Calculated properties

Cu, film with its surfaces parallel to the (110) planes, about 11 Å thick, with silver in place of the outermost copper by PBE+D3(BJ) => density of electronic states g(E) within roughly 0.2 eV on either side of the Fermi level 0.291 states/eV per atom
Pt2Bi3Sb (R-3), Pb_{Sb}, 1 in every 4 substituted by r2SCAN => density of electronic states g(E) within roughly 0.4 eV on either side of the Fermi level 0.346 states/eV per atom
Si2GeSn (P3m1), (11-20)-oriented surface, film thickness: 8.2 Å, termination: H by PBEsol => ionisation energy 4.70 eV
In2TeSe (R3m), sheet, 1 layer by PBE+D4 (remark: doubtful) => CBM depth below vacuum 4.11 eV
Cu2ClBr (P4_2cm), Ag_{Cu}, 1 in every 16 substituted by PBE+D3(BJ) => ΔE_sub -0.08 eV
ZrMo2N3 (P6_322), (10-10)-oriented surface, film thickness 4.3 Å by LDA => vacuum work function 3.52 eV
HfZrTiN3 (P3m1) by vdW-DF-C09 => density of electronic states g(E) within roughly 0.4 eV on either side of the Fermi level 0.342 states/eV per atom
Ga2NP (P3m1), neutral N vacancy, 36-atom cell, from the pure elements by LDA (remark: doubtful: it includes the strain energy of another functional's geometry) => ΔE_f 1.82 eV
In5GaP6 (P3m1) by GFN1-xTB (tight binding) => Hill-averaged shear modulus G_H 27.08 GPa, Young's modulus (Voigt–Reuss–Hill average) 71.85 GPa, elastic constant C11 107.8 GPa, elastic constant C12 50.15 GPa, elastic constant C13 46.12 GPa, elastic constant C33 121.6 GPa
Al6P5As (P3m1), neutral V_{P} (site 2 of 5), 48-atom supercell by LDA (remark: doubtful: the moment doesn't fit the electron count, so bands are partly filled on this k-mesh) => total magnetic moment per cell 0.572 μ_B, largest single-site spin moment (m_max) 0.035 μ_B
Sb2S2BrI (Pmn2_1) by PET-OMat-S+D3(BJ) (machine-learned potential) => Hill-averaged shear modulus G_H 11.57 GPa, Young's modulus (Voigt–Reuss–Hill average) 29.55 GPa, polycrystalline Poisson's ratio ν (Hill average) 0.277
r-BN (R3m), nanosheet, 2-layer by r2SCAN+rVV10 (remark: doubtful) => ionisation energy 5.98 eV